When LiHg3 (P6_3/mmc) is calculated with r2SCAN+rVV10, the net magnetization is 0.00 μB per atom.

When La2IrIn8 (P4/mmm) is calculated with GGA-PBEsol, the Allen–Dynes logarithmic average frequency is 10.3 meV and the product λ⟨ω²⟩ of EPC constant and mean square phonon frequency is 48 meV².

When Na2SnCl4 (Cmmm) is calculated with r2SCAN+rVV10, the formation enthalpy is -1.70 eV per atom.

We ran r²SCAN on ThPdAl (P-62m) and found that its intrinsic resistivity at 300 K is 46.6 μΩ-cm.

We ran r2SCAN+U on double perovskite La2FeCrO6 (R-3) and found that its largest atom-resolved magnetic moment is 3.97 μB, its saturation magnetisation μ_0M_s is 0.19 T and its E(lowest non-FM order) − E(FM) is -22 meV per magnetic atom.

We ran r²SCAN on LiTlMg2Te3 (P3m1) and found that its formation enthalpy is -0.92 eV per atom.

When indium selenochloride (P2_1/m) is calculated with r2SCAN+rVV10, the net magnetization is 0.00 μB per atom.

We ran r²SCAN on Hg16Pb7Se5 (P4/mmm) and found that its computed energy gap is 0.00 eV.